DFT results

crystal, symmetry, system, functional, remark, energy of substitution [eV]
NaCu2, Fd-3m, "Li substituting for Cu, 1 in 16", r²SCAN, -, 0.1
ZrNb₃C₄, R3̄m, "substitutional Hf impurity at the Zr site (Hf_Zr), 1 out of 4", GGA-PBEsol, -, -0.1
ordered Hg₀.₅Zn₀.₅Se, R3m, "substitutional Al impurity at the Hg site (Al_Hg), -1% equibiaxial strain in (0001) ∥ cubic {111}, replacing 1 in every 7", GGA-PBEsol, doubtful, -0.9
HfTiSn₂S₈, P1, "substitutional Sb impurity at the Sn site (Sb_Sn) (site 2 of 2), 1 out of 4", optB88-vdW, -, 0.4
ordered Sc0.25In0.75N, Pm-3m, "Sc-site Hg, 1 in every 4 substituted", GGA-PBE, doubtful: it includes the strain energy of another functional's geometry, 7.0
PbSnTe₂, P4/mmm, "substitutional Bi impurity at the Te site (Bi_Te) (next to 2 Pb and 4 Sn), 1 out of 16", r²SCAN, doubtful: it includes the strain energy of another functional's geometry, 1.3
SnSi₅Ge₆, Pmm2, "substitutional Sb impurity at the Ge site (Sb_Ge) (site 4 of 4), 1 out of 12", r²SCAN, doubtful: it includes the strain energy of another functional's geometry, 0.9
ordered ZnSe₀.₅Te₀.₅, R3m, "substitutional Sb impurity at the Zn site (Sb_Zn) (next to 1 Se and 3 Te), 1 out of 14", PET-OMat-S (machine-learned potential), -, 2.4